Computed values

We ran PET-OMat-S (machine-learned potential) on orthorhombic Cu₂MnSnSe₂S₂ (Fmm2) (superlattice, 1/1 stacking) and found that its heat of formation is -0.4 eV/atom.